DFT results

| Formula | Space group | System | Method | Remark | Result |
|---|---|---|---|---|---|
| B-tantalum pentoxide | - | Si-for-Ta substitution (Si_{Ta}), growth conditions chosen to minimise the dopant's formation energy, chemical potentials of -6.86 eV (Si) and -8.07 eV (Ta) referenced to the elements | r²SCAN with HSE06 band edges | not checked against measurements | formation energy with Fermi level at valence band top (charge +3) -1.19 eV; formation energy with Fermi level at valence band top (charge +2) 0.86 eV; formation energy with Fermi level at valence band top (charge +1) 2.38 eV; formation energy with Fermi level at valence band top (charge -1) 4.49 eV; formation energy with Fermi level in mid gap 2.12 eV |
| cerium-doped SnO2 (P42/mnm) with [Ce_Sn] = 5.7×10²⁰ cm⁻³ (2.08% of that sublattice) | - | periodic array of neutral dopants, at the undoped r2SCAN lattice, site symmetry mmm | DFT-r2SCAN | not checked against measurements | mean nearest-neighbor distance of Ce 2.207 Å; shortest nearest-neighbor distance of Ce 2.178 Å; longest nearest-neighbor distance of Ce 2.221 Å; displacement of Ce from the lattice site 0.00 Å; mean nearest-neighbor distance of the replaced atom in the undoped host 2.064 Å |
| gaseous Al(iPr)Cl2 | - | name: dichloro(isopropyl)aluminium | binary-encounter-Bethe (BEB) theory on Hartree-Fock orbitals with an ωB97M-V threshold | not checked against measurements | total electron-impact ionization cross section at 12 eV 0.284 Å²; total electron-impact ionization cross section at 15 eV 1.76 Å²; total electron-impact ionization cross section at 20 eV 5.79 Å²; total electron-impact ionization cross section at 30 eV 11.4 Å²; total electron-impact ionization cross section at 50 eV 15.8 Å²; total electron-impact ionization cross section at 70 eV 16.7 Å² |
| layered hexagonal Zn0.67Mg0.33O doped with 8.33 cat% Be, held flat | - | stress-free, Zn28Mg16Be4O48 SQS supercell, one configuration | r²SCAN+rVV10 | - | mean Bader charge of Zn 1.30 e; mean Bader charge of Mg 1.74 e; mean Bader charge of Be 1.77 e; mean Bader charge of O -1.49 e |
| gas-phase reaction ZnCl(dmp) → ZnCl + dmp | - | dmp: 3-dimethylaminopropyl | r²SCAN-D4//PBE0-D3(BJ) | not checked against measurements | bond dissociation enthalpy at 298 K 328.9 kJ/mol |
| NaCl-type MgO–CaO superlattice with (110) orientation | - | (m, n) = (1, 1) cation layers, stress σ = 0, space group P4/mmm | DD-PBE0 on r²SCAN+rVV10 geometries | not checked against measurements | calculated band gap 5.93 eV |
| In/Nb co-doped tetragonal HfO2 (P42/nmc) with 12.5% In and 12.5% Nb on the cation sites | - | stress-free, Hf24In4Nb4O64 SQS supercell, one configuration | r²SCAN+rVV10 | this method missed its lab check; the tetragonal cell is distorted, and is tetragonal only on average | mean static permittivity (at fixed strain) 43.3; lowest principal static permittivity (at fixed strain) 18.2; middle principal static permittivity (at fixed strain) 50.5; highest principal static permittivity (at fixed strain) 61.2 |
| OH on amorphous HfO2 (6.7 F per nm²) | - | not dissociated, surface concentration 0.84E14 cm-2 | r²SCAN+rVV10 | one small patch, and a learned potential made the glass; the surface is metastable, as it has a lower form; a bond of the surface opens | shortest bond from adsorbate O to surface Hf 2.15 Å; largest change in O-H bond length on adsorption -0.012 Å |
| Mn at the Mo(001)/TiN(001) coincidence interface | - | Γ = 1/0.79 atoms/nm², 8:9 interface supercell, twisted by 45°, TiN lattice strained -0.7% and -0.7% | DFT-PBEsol | the same calculation in r2SCAN missed its lab check; an idealized interface, with no sites tried inside the TiN | Rice-Wang change in the work of separation per solute atom (negative if embrittling) (solute on the TiN fracture surface) 3.78 eV |
| amorphous mixed oxide of indium, gallium and zinc in the atomic proportions 2:1:1 | - | O atom (bonded to 1 In, 2 Ga and 1 Zn at 1.83 to 2.27 Å), undefected host, quenched structure no. 3 | HSE06 on r²SCAN geometries | such values missed their lab check; a learned potential made the glass; the sign means little, as η is near 1 | quadrupole coupling C_Q of ¹⁷O -3.58 MHz |
| ordered Hf0.5Zr0.5O2 | Pc | vacancy-F pair (V_{O}–F_{O}), polar orthorhombic phase, Hf and Zr in alternate (001) planes, charge 0, spin 1/2, on the O site with 2 Hf and 1 Zr at a mean 2.11 Å and the O site with 2 Hf and 2 Zr at a mean 2.19 Å, about C1 symmetry, nucleus: Zr with 6 O at 2.07 to 2.25 Å, with the most spin | PBEsol on HSE06 geometries | not checked against measurements | quadrupole coupling eQVzz/h of ⁹¹Zr -22.4 MHz |
| alpha-quartz silica | P3_221 | vacancy-F pair (V_{O}–F_{O}), charge 0, spin 1/2, about C1 symmetry, nucleus: Si with 2 O at 1.65 Å and 1 Si at 2.40 Å, part of the defect and with the most spin | DD-PBE0 on HSE06 geometries | - | net spin on the atom (in its Voronoi cell) 0.608 electrons |